First-principles data

According to DFT (PBEsol), the band of the Si-O stretch of O bonded to Hf and Si (one mode per cell) at the reacting site after the step O-H* + HfCp(NMe2)3 → O-Hf(NMe2)3* + CpH on α-cristobalite SiO2(101) with 4.9 single silanols per nm² (1.6 nm² cell) (remark: the product may have lower forms) has a mean internuclear distance r of the bonds taking part in the stretch of 1.603 Å. According to rev-vdW-DF2, the band of the antisymmetric N-H stretch of hydrogen-bonded NH2 bonded to Si (one mode per cell) at the reacting site after the step N-H* + RuCp2 → N-Ru(C5H5)* + CpH on β-Si3N4(0001) with 6.0 NH2 and 6.0 NH per nm² (1.5 nm² cell) (remark: the product may have lower forms) has a mean internuclear distance r of the bonds taking part in the stretch of 1.021 Å.